DFT results

Task: estimate the ωB97M-V//ωB97X-D3(BJ) result for the splitting of a free TaH$_2$Cl$_2$ molecule into neutral TaH$_2$Cl and Cl fragments (remark: not checked against measurements).
Answer: D_0 5.03 eV

Q: What does PBEsol (partly with r2SCAN force constants) + T-matrix and Boltzmann transport give for a vacancy on In's site in bixbyite In2O3 (Ia-3) (C2-symmetric In site, charge -3, no free-carrier scattering, 1e20 defects/cm³) (remark: the same calculation in r2SCAN missed its lab check on dopants that give free carriers; the defect's scattering is probably a little low; the change in the bonds probably reaches beyond the atoms calculated; a lower structure may have been missed; this charge state may not be the stable one)?
A: The κ$_{ph}$ at 300 K for a 20 nm phonon-boundary scattering length is 3.01 W/(m·K), the κ$_{ph}$ at 300 K for a 100 nm phonon-boundary scattering length is 4.66 W/(m·K) and the κ$_{ph}$ at 300 K for a 1000 nm phonon-boundary scattering length is 7.51 W/(m·K).